Calculations on ferric oxide (P-1, no. 2) with r²SCAN+U yield a ρ_calc of 4.82 g/cm³. Experimentally, Fe2O3 (α (hematite), R-3c) has a density of 5.26 g/cm³.
With r2SCAN, we obtain for CuErScZn (P4/nmm, no. 129) a ρ_calc of 7.39 g/cm³, an energy relative to the most stable decomposition products of 24 meV/atom and a density of states at the Fermi level of 0.73 per eV per atom.
Calculations on Co2Ge2Zr (I4/mmm, no. 139) with r2SCAN yield a ρ_calc of 8.19 g/cm³, a cohesive energy (E_coh) of 4.99 eV/atom and a density of states at the Fermi level of 0.49 per eV per atom.
With r2SCAN, we obtain for AlGeLi (F-43m, no. 216) a ρ_calc of 3.33 g/cm³, an energy relative to the most stable decomposition products of -153 meV/atom and a cohesive energy (E_coh) of 3.37 eV/atom.
With r2SCAN, we obtain for MnPd2 (Immm, no. 71) a ρ_calc of 9.97 g/cm³, a cohesive energy (E_coh) of 4.22 eV/atom and a density of states at the Fermi level of 0.37 per eV per atom.
Calculations on U2AsP (R-3m) with PBE yield a ρ_calc of 10.60 g/cm³, an energy relative to the most stable decomposition products of -1 meV/atom, a cohesive energy (E_coh) of 5.61 eV/atom and a density of states at the Fermi level of 1.81 per eV per atom.
Calculations on LuScPt2In (P4/mbm) with r2SCAN yield a ρ_calc of 12.09 g/cm³, an energy relative to the most stable decomposition products of 19 meV/atom, a cohesive energy (E_coh) of 5.58 eV/atom and a density of states at the Fermi level of 0.55 per eV per atom.
With PBE, we obtain for BiLa2Pt4 (P4/mmm, no. 123) a ρ_calc of 12.83 g/cm³, an energy relative to the most stable decomposition products of 77 meV/atom, a cohesive energy (E_coh) of 5.64 eV/atom and a density of states at the Fermi level of 0.56 per eV per atom.
Calculations on Mn2MoO5 (I41/amd, no. 141) with r2SCAN yield a ρ_calc of 4.31 g/cm³, an energy relative to the most stable decomposition products of 120 meV/atom and a cohesive energy (E_coh) of 5.29 eV/atom.
With r2SCAN, we obtain for alpha-silver metavanadate (C2/c, no. 15) a ρ_calc of 4.76 g/cm³, an energy relative to the most stable decomposition products of 5 meV/atom and a cohesive energy (E_coh) of 5.06 eV/atom. When AgVO3 (orthorhombic) is measured, the density is 5200 kg/m³, or 5.2 g/cm³.
Calculations on RbNiCrF6 (P42/mmc) with r2SCAN yield a ρ_calc of 4.17 g/cm³, an energy relative to the most stable decomposition products of 66 meV/atom and a cohesive energy (E_coh) of 4.37 eV/atom.
Calculations on potassium perchlorate (C2/c, no. 15) with r2SCAN yield a ρ_calc of 2.61 g/cm³ and a cohesive energy (E_coh) of 2.98 eV/atom. Experiment gives KClO4 (rhombic, Pnma) a density of 2.52 g/cm³ (283 K).
With r2SCAN, we obtain for vanadium dihydride (P63/mmc, no. 194) a ρ_calc of 4.64 g/cm³, an energy relative to the most stable decomposition products of 100 meV/atom, a cohesive energy (E_coh) of 3.30 eV/atom and a density of states at the Fermi level of 0.41 per eV per atom. Experiment gives VH2 (Fm-3m) a density of 4.55 g/cm³ and a cohesive energy of 3.42 eV per atom.
Calculations on LaMn2O6Y (R3, no. 146) with r2SCAN yield a ρ_calc of 6.17 g/cm³, an energy relative to the most stable decomposition products of 44 meV/atom, a cohesive energy (E_coh) of 6.13 eV/atom and a density of states at the Fermi level of 0.06 per eV per atom.
With PBE, we obtain for B2GaTi3 (Pmmm, no. 47) a ρ_calc of 5.25 g/cm³, an energy relative to the most stable decomposition products of 42 meV/atom, a cohesive energy (E_coh) of 5.85 eV/atom and a density of states at the Fermi level of 0.43 per eV per atom.
With r2SCAN, we obtain for Ag2FeGeSe4 (Pmn21, no. 31) a ρ_calc of 5.53 g/cm³, an energy relative to the most stable decomposition products of 16 meV/atom and a cohesive energy (E_coh) of 3.32 eV/atom.
With r2SCAN, we obtain for CaGeO8P2 (C2/c, no. 15) a ρ_calc of 3.63 g/cm³, an energy relative to the most stable decomposition products of -6 meV/atom and a cohesive energy (E_coh) of 5.48 eV/atom.
Calculations on CoI5W (C2/m, no. 12) with r²SCAN+U+rVV10 yield a ρ_calc of 5.49 g/cm³ and an energy relative to the most stable decomposition products of 40 meV/atom.
Calculations on Br5Tl2V (Cmcm, no. 63) with r²SCAN+U+rVV10 yield a ρ_calc of 5.57 g/cm³ and an energy relative to the most stable decomposition products of 27 meV/atom.
Calculations on HfK2O9Zr3 (R3m, no. 160) with r2SCAN yield a ρ_calc of 4.91 g/cm³, an energy relative to the most stable decomposition products of 46 meV/atom and a cohesive energy (E_coh) of 6.70 eV/atom.
Calculations on monoclinic lithium metavanadate with r2SCAN yield a ρ_calc of 3.03 g/cm³, an energy relative to the most stable decomposition products of -4 meV/atom and a cohesive energy (E_coh) of 5.48 eV/atom. Measurements on LiVO3 (C2/c) find a density of 3.0005 g/cm³ (monoclinic).
Calculations on K2PdTe (Cmcm) with r2SCAN yield a ρ_calc of 4.14 g/cm³, an energy relative to the most stable decomposition products of 100 meV/atom and a cohesive energy (E_coh) of 2.84 eV/atom.
Calculations on ClN3S4 (Fmm2, no. 42) with rev-vdW-DF2 yield a ρ_calc of 2.08 g/cm³.
With r2SCAN, we obtain for F4Ge3O4 (P2/m, no. 10) a ρ_calc of 5.10 g/cm³, an energy relative to the most stable decomposition products of 32 meV/atom and a cohesive energy (E_coh) of 4.52 eV/atom.
With r2SCAN, we obtain for AsBaMnSb (Cmcm, no. 63) a ρ_calc of 5.74 g/cm³, a cohesive energy (E_coh) of 3.53 eV/atom and a density of states at the Fermi level of 0.179 per eV per atom.
Calculations on Cl2ITe6 (Cm, no. 8) with r²SCAN+rVV10 yield a ρ_calc of 5.30 g/cm³ and a cohesive energy (E_coh) of 2.36 eV/atom.
With r2SCAN, we obtain for CsPbPt3 (P-3m1, no. 164) (spin-paired calculation) a ρ_calc of 8.69 g/cm³, a cohesive energy (E_coh) of 4.19 eV/atom and a density of states at the Fermi level of 0.91 per eV per atom.
Calculations on MnNbO3 (Im-3, no. 204) with r2SCAN yield a ρ_calc of 5.64 g/cm³, a cohesive energy (E_coh) of 5.94 eV/atom and a density of states at the Fermi level of 0.44 per eV per atom.
With r²SCAN+rVV10, we obtain for F2ORu (Pm, no. 6) a ρ_calc of 5.32 g/cm³, an energy relative to the most stable decomposition products of 23 meV/atom and a cohesive energy (E_coh) of 4.49 eV/atom.
With r²SCAN+rVV10, we obtain for NbSe4Ti (R3m, no. 160) a ρ_calc of 5.69 g/cm³, a cohesive energy (E_coh) of 4.90 eV/atom and a density of states at the Fermi level of 0.319 per eV per atom.
Calculations on palladium(II) bromide (R-3m, no. 166) with r2SCAN yield a ρ_calc of 5.54 g/cm³, an energy relative to the most stable decomposition products of 67 meV/atom and a cohesive energy (E_coh) of 2.62 eV/atom. In experiments on PdBr2 (P21/c), the cohesive energy is 2.47 eV per atom (heats of formation). In experiments on PdBr2 (monoclinic, P21/c), the density is 5.173 g/cm³ (289 K).
With r2SCAN, we obtain for AuCaPb (F-43m, no. 216) a ρ_calc of 8.94 g/cm³, a cohesive energy (E_coh) of 3.43 eV/atom and a density of states at the Fermi level of 0.675 per eV per atom.